First-principles data

[DFT (r2SCAN)] orthorhombic ordered Ge0.5Sn0.5O2 (Cmmm), (010) face, film thickness 6.6 Å: surface energy = 1.1 J/m2
[HSE06@PBE] orthorhombic K2PtS2 (Immm), (010) face, film thickness 10.3 Å: calculated band gap = 1.3 eV
[DFT (PBEsol)] tetragonal MnFe3 (P4/mmm), neutral missing Fe atom (v_Fe) (next to 4 Fe and 4 Mn), 32-atom supercell: density of states within about 0.4 eV of the Fermi level = 1.172 states/eV per atom, spin polarisation near the Fermi level = 36.68 %, net spin moment of the cell = 54.47 μB, largest spin moment on one atom = 2.398 μB
[PBE+D3(BJ)] monoclinic TaNbPt2SSe7 (Pm): calculated band gap = 0.0 eV